DFT results

| Crystal | Symmetry | Case | Method | Remark | Result |
|---|---|---|---|---|---|
| SiHI on the mixed cobalt/silicon-terminated CoSi (100) surface | - | - | r2SCAN+rVV10//rev-vdW-DF2 | the same calculation in rev-vdW-DF2 missed its lab check; a bond is so stretched that an adsorbate may be little more than its pieces; the slab's lower magnetic state isn't used | energy of formation from SiH4(g), HI(g) and H2(g) -2.40 eV |
| an O vacancy holding two H in amorphous In2O3 | - | - | r2SCAN | a learned potential made the glass; not checked against measurements | standard deviation over sites of the reaction energy per H for filling the vacancy from H2 gas, charge state 0 empty and 0 filled, Fermi level at the CBM 0.22 eV; standard deviation over sites of the reaction energy per H for filling the vacancy from H2 gas, charge state +2 empty and 0 filled, Fermi level at the CBM 0.29 eV |
| AuCu3-type Sn3Y | Pm-3m | (110)-oriented single crystal, current direction [001], completely diffuse boundary scattering at the surfaces | r2SCAN + a Boltzmann size-effect model | not checked against measurements; its bulk resistivity comes from a calculation that missed its lab check; the phonons aren't converged | ρ_film (5 nm, 295 K) 37.6 μΩ·cm; ρ_film (10 nm, 295 K) 32.6 μΩ·cm; ρ_film (20 nm, 295 K) 30.2 μΩ·cm |
| polar orthorhombic HfO2 (space group 29) with cation-site Al at 12.5% and compensating O vacancies on 3.12% of the O sublattice | - | σ = 0, Hf28Al4O62 SQS (one configuration), homogeneous P reversal through Pbcm, O anions traversing the metal planes | r2SCAN | the same calculation in r2SCAN+rVV10 missed its lab check; a more distorted form of the stress-free polar phase is lower; real films switch at far lower fields | intrinsic switching field from the maximum slope of the energy path, forward 21.2 MV/cm; homogeneous-switching coercive field from the path's steepest slope, backward 18.2 MV/cm |
| Al(CH3CH(CH2)CH3)2(Cp)* → Al(CH3CH(CH2)CH3)(Cp)* + CH3CH(CH2)CH3* on the Al/Co-terminated CoAl(110) surface | - | - | harmonic transition-state theory on optB88-vdW//rev-vdW-DF2 | the same calculation in rev-vdW-DF2 missed its lab check on barriers | decadic logarithm of the forward rate coefficient in s⁻¹ at 200 °C 7.9; decadic logarithm of the forward rate coefficient in s⁻¹ at 300 °C 8.7; decadic logarithm of the forward rate coefficient in s⁻¹ at 400 °C 9.3; log10 of the reactive uptake coefficient per gas-surface collision at T = 300 °C 0.0 |
| SiBr2N(CH3)2 adsorbed on Si-terminated hexagonal MoSi2(10-11) | - | - | optB88-vdW//rev-vdW-DF2 | the same calculation in rev-vdW-DF2 missed its lab check | E_f vs. CH4(g), NH3(g), SiH4(g), HBr(g) and H2(g) -1.68 eV |
| gaseous MnCp(NH2)⁻ | - | anion of: amido(cyclopentadienyl)manganese | ωB97M-V//ωB97X-D3(BJ) | - | multiplicity of the most stable spin state 5 |
| bare r-SnO2(110) (r = rutile) | - | reaction Sn(acac)4* + 4 H* (on O) → Sn vacancy holding 4 H + Sn(acac)4(g) at a top Sn atom (originally bonded to 5 O), cell area 1.29 nm² | HSE06-D3(BJ)//r2SCAN+rVV10 | not checked against measurements; a state may be metastable; crowded by its periodic images; sensitive to the slab's thickness | etch product desorption energy 4.41 eV |
| gaseous BH2(NH2)⁺ | - | doublet, cation of: aminoborane | ωB97X-D3(BJ) | - | stockholder (Hirshfeld) charge on B 0.39 e; Hirshfeld atomic charge of each terminal H bound to the B centre 0.05 e; Hirshfeld fragment charge of the amide (NH2) ligand 0.52 e; Hirshfeld spin density on B 0.08; Hirshfeld spin population per terminal H on the central B 0.09; sum of Hirshfeld atomic spin populations over the amido ligand 0.75 |
| InGaZnO4 | P2/m | P on O's site, with its cations ordered, on the O site with 3 In + 1 Zn neighbours at a mean 2.12 Å, net spin 0 μB at charge +7 and 1 μB at charge +6, in a metastable form at charge +7 | HISS | it has rearranged away from the named sites; one charge is never the lowest (negative U); an unsure charge correction; one vibration describes it poorly; from an extrapolated curve; such values missed their lab check | SHR in charge state +6, from the geometry of charge state +7 89 |
| Ru(0001) with a quarter monolayer of atomic oxygen adsorbed at hcp hollows in a (2×2) arrangement | - | surface Ru atom (bonded to 9 Ru, and to I and Ti of the adsorbate; 1.2 Å below the adsorbate-free surface's top heavy atom) beside reacted TiI4 (split into ITi (on O and Ru) and 3 × I (on Ru)), coverage 0.99 × 10¹⁴ cm⁻² | r2SCAN ΔSCF on r2SCAN+rVV10 geometries | its lab check passed, but had no case like this; other products may be lower | Ru 3d5/2 core-level binding energy relative to EF (calibrated against one experimental peak) 279.77 eV; Ru 3d5/2 CLS relative to the substrate component -0.23 eV; initial-state Ru 3d5/2 chemical shift referenced to the substrate signal -0.22 eV; final-state term of ΔEB(Ru 3d5/2) relative to the substrate peak -0.01 eV |
| osmium | P63/mmc | coherent twin interface on the (10-11) plane | PBEsol on r2SCAN geometries | not checked against measurements | fault energy per unit area 802 mJ/m² |
| dissociation of adsorbed SiBrI into SiI* and Br* on Si-terminated TaSi2(10-12) | - | - | rev-vdW-DF2 | - | breaking Br-Si bond distance at the TS 2.83 angstrom; magnitude of the imaginary frequency at the transition state in the rigid-slab approximation 97 1/cm; Q_ads^TS (Bader, net) -0.51 e; change in forward activation energy on including zero-point energy -0.01 eV |
| Al3Ni2(10-12) slab | P-3m1 | outer planes as cut: AlNi/Al/AlNi/AlNi at depths of 0.0/0.7/1.5/2.0 Å, axes: 4.0 × 4.0 × 4.9 Å | RPBE//rev-vdW-DF2 | not checked against measurements | surface formation energy 2.02 J/m² |
| monoclinic hafnium dioxide | P21/c | Sn_Hf–H_i complex, charge 0, spin 1/2, about C1 symmetry, nucleus: O with 2 Hf at 2.02 to 2.10 Å and 1 Sn at 2.05 Å, 2.05 Å from the atom with the most spin | DD-PBE0 on HSE06 geometries | this charge is never the stable one | isotropic ¹⁷O hyperfine constant A_iso -70.3 MHz; ¹⁷O dipolar hyperfine coupling T (A∥ = a_iso + 2T) -10.9 MHz; oxygen-17 quadrupole coupling constant (QCC) -2.23 MHz; net unpaired spin inside the atomic Voronoi polyhedron 0.070 electrons |
| layered hexagonal GaN alloyed with Sc (50% of the cation sublattice), flat layers imposed | - | zero stress, one Ga24Sc24N48 special quasirandom structure (SQS) | HSE06 on r2SCAN+rVV10 geometries | this method missed its lab check | computed bandgap energy (counting any defect levels) 2.55 eV |